First-principles data

[r²SCAN] Nb₃Ta [Fm3̄m, cubic], (1 1 0) face, d_slab = 11.7 Å: density of states within about 0.2 eV of the Fermi level = 1.383 states/eV per atom
[r²SCAN] NbC [P6₃/mmc, hexagonal], (112̄0) face, d_slab = 7.8 Å: density of states within about 0.2 eV of the Fermi level = 0.381 states/eV per atom